DFT results

Measurements on undoped CuAlTe2 (chalcopyrite, I-42d) find a band gap of 2.06 eV (300 K). At the HSE06 level, Ge substituting for Te in CuAlTe2 (I-42d) (12.5% Ge) (remark: doubtful: this method may have relaxed the cell to another structure than the given one) shows a calculated widest band gap in the vicinity of the Fermi level of 0.622 eV and a calculated HOMO-LUMO energy gap ΔE_HL of 0.622 eV.